r2SCAN + spin-orbit coupling predicts that orthorhombic ReP4 [Pbca, #61] has a VB spin splitting of 0.00 meV, a VB spin-splitting coefficient α of 0.00 eV Å, a spin-orbit-induced spin splitting in the conduction band of 0.00 meV and a conduction-band spin-splitting coefficient α of 0.00 eV Å.
r2SCAN + spin-orbit coupling predicts that orthorhombic SnO2 [Pbcn, #60] has a VB spin splitting of 0.00 meV, a VB spin-splitting coefficient α of 0.00 eV Å, a spin-orbit-induced spin splitting in the conduction band of 0.00 meV and a conduction-band spin-splitting coefficient α of 0.00 eV Å.
r2SCAN + spin-orbit coupling gives triclinic V2Bi4O11 [P-1, #2] a VB spin splitting of 0.00 meV, a VB spin-splitting coefficient α of 0.00 eV Å, a spin-orbit-induced spin splitting in the conduction band of 0.00 meV and a conduction-band spin-splitting coefficient α of 0.00 eV Å.
r2SCAN + spin-orbit coupling predicts that monoclinic ZrCaNa2Se4 [P2/m, #10] has a VB spin splitting of 0.00 meV, a VB spin-splitting coefficient α of 0.00 eV Å, a spin-orbit-induced spin splitting in the conduction band of 0.00 meV and a conduction-band spin-splitting coefficient α of 0.00 eV Å.